DFT results

Task: estimate the DFT-PBEsol result for SnSi6C3Ge4 (Cm, No. 8) (uniaxial strain ε = -0.75% along [100]).
Answer: longest distance from Ge to its first shell of neighbours 2.754 Å